Q: What does r2SCAN+rVV10 give for triclinic PbNb2O2F8 [P-1, No. 2]?
A: The calculated direct band gap is 4.398 eV.